DFT results

At the r2SCAN+rVV10 level, an unsupported (011) nanosheet comprising 8 cationic layers of orthorhombic Pca21-HfO₂ (polar axis c, with 1 × (OH⁻ added on the positive face and H⁺ added on the negative face) per 37 Å² cell) (remark: not checked against measurements) shows an effective coordination number in cation layer 1, counted from the positively polarized surface of 5.6, an effective coordination number in cation layer 2, counted from the positively polarized surface of 6.5, an effective coordination number in cation layer 3, counted from the positively polarized surface of 6.8, an effective coordination number in cation layer 4, counted from the positively polarized surface of 6.7, an effective coordination number in cation layer 5, counted from the positively polarized surface of 6.8 and an effective coordination number in cation layer 6, counted from the positively polarized surface of 6.7.
At the CCSD(T)//PBE0-D3(BJ) level, the gas-phase reaction Ta(NH2)5 → Ta(NH2)4 + NH2 (remark: not checked against measurements) shows a ΔH_diss(298 K) of the bond of 352.2 kJ/mol.
At the harmonic transition-state theory on rev-vdW-DF2 level, the reaction SiH2Br2* → SiH2Br* + Br* on Si-terminated Mo3Si(110) (remark: this method missed its lab check on barriers; it probably has a faster way to split) shows a log10 of the forward rate constant in s⁻¹ at 200 °C of 10.2, a log10 of the forward rate constant in s⁻¹ at 300 °C of 10.6, a log10 of the forward rate constant in s⁻¹ at 400 °C of 10.9, a common logarithm of the rate constant of the back reaction in s⁻¹ per site, at 300 °C and unit coverages of 9.3 and a log10 of the reactive sticking probability at 300 °C of 0.0.
According to GGA-PBEsol, randomly placed Pt atoms on Ni sites in orthorhombic NiSi in Pnma (12.0 per 100 lattice sites, or 24% of the Ni sites) has a typical nearest-neighbor distance d(Pt–Pt) of 2.82 angstrom, a typical shortest Pt–Ni distance for each Pt atom of 2.71 angstrom, a typical shortest Pt–Si distance for each Pt atom of 2.37 angstrom, a typical nearest-neighbor distance d(Ni–Ni) of 2.68 angstrom, a typical shortest Ni–Si distance for each Ni atom of 2.28 angstrom and a typical nearest-neighbor distance d(Si–Si) of 2.62 angstrom.
According to rev-vdW-DF2, the elementary step Al(C₂H₅)₂* + CuI* → Al(C₂H₅)₂I* + Cu* on Al-terminated θ-CuAl₂(001) (remark: this method missed its lab check) has an activation barrier from reactants adsorbed at infinite separation of 0.57 eV.
According to PBE0-D3(BJ), the gas-phase reaction InMe2(NEtMe) → InHMe2 + MeN=CHMe (remark: not checked against measurements) has a ΔH‡ (298 K), one step of 127.1 kJ/mol and a ΔS‡ (298 K, 1 bar), one step of -14 J/(mol K).
At the a collision-limit estimate on CCSD(T)//PBE0-D3(BJ) level, the gas-phase reaction Mg(Me-amd)2 → Mg(Me-amd) + Me-amd (Me-amd: N,N'-dimethylacetamidinato) (remark: not checked against measurements; the program warned about an electronic state) shows a log₁₀ of the upper-bound high-pressure-limit rate coefficient in s⁻¹ at 200 °C of -30.0, a log₁₀ of the upper-bound high-pressure-limit rate coefficient in s⁻¹ at 300 °C of -21.2 and a log₁₀ of the upper-bound high-pressure-limit rate coefficient in s⁻¹ at 400 °C of -15.1.
According to HSE06 on r2SCAN geometries, an O atom (bonded to 2 In and 1 Ga; 3.15 Å from the defect) at interstitial H (charge +1; as a hydroxyl; nearest metals Ga at 2.4 Å, In at 2.5 Å, Zn at 2.6 Å, In at 2.6 Å and Zn at 3.0 Å) in amorphous In-Ga-Zn oxide (In:Ga:Zn = 2:1:1) (remark: such values missed their lab check; a learned potential made the glass) has a ¹⁷O NMR quadrupolar coupling parameter C_Q of 5.00 MHz.
At the GGA-PBEsol level, the polar Pca2₁ phase of Hf₀.₅Zr₀.₅O₂ with 3.12 cat.% Sc and 3.12 cat.% Ta (stress-free, one quasi-random Hf15Zr15ScTaO64 cell, single domain, axis 1 the long one and 3 along the polarization as counted from fluorite) (remark: not checked against measurements) shows a d33 of -2.2 pm/V, a d31 of -2.8 pm/V, a d32 of -2.3 pm/V, a d15 of -3.0 pm/V, a d24 of 8.4 pm/V and a d33,f of a substrate-clamped film along the c axis of -3.81 pm/V.
At the r2SCAN+rVV10 level, wurtzite Ga₀.₇₅Sc₀.₂₅N:O with 12.5% anion-site substitution and 4.17% of cation sites vacant for charge compensation (stress-free, one quasi-random Ga34Sc12N42O6 cell) shows a mass density ρ of 5.168 g/cc, an effective polar-mode frequency perpendicular to the c-axis of 537 cm^-1 and an effective polar phonon frequency parallel to c of 450 cm^-1.
According to transition-state theory on ωB97M-V//r2SCAN+rVV10, bis(ethylcyclopentadienyl)ruthenium adsorbed on a full inhibitor layer of butanal (bound by butanal → C4H8O*; 0.9 per nm²) on a-Si₃N₄ with an areal density of 4.3 per nm² for NH₂ and 4.3 per nm² for NH (1.16 nm² cell) (remark: not checked against measurements; one patch of a glass that a learned potential made; the slab has a lower form; with estimated vibrations) has an activation energy of non-dissociative desorption at 250 °C (Arrhenius) of 1.09 eV, a decadic logarithm of the molecular desorption rate constant in s⁻¹ at 150 °C of 5.2, a decadic logarithm of the molecular desorption rate constant in s⁻¹ at 250 °C of 7.7 and a decadic logarithm of the molecular desorption rate constant in s⁻¹ at 350 °C of 9.4.
According to LAK on r2SCAN geometries, a Ga atom (bonded to 4 O; 3.99 Å from the defect) at interstitial H (charge +1; as a hydroxyl; nearest metals Ga at 2.2 Å, Zn at 2.3 Å, Zn at 2.4 Å, In at 3.1 Å and Ga at 3.1 Å) in a-InGaZnO₄ (low density, 4.75 g/cc) (remark: such values missed their lab check; a learned potential made the glass; includes a lasting rearrangement of the glass) has a gallium-71 quadrupolar coupling C_Q of -14.8 MHz.